Computed values

## ZnS in P63/mmc, hexagonal
GGA-PBE results
energy relative to the P63mc (form 1) structure: 337.6 meV/atom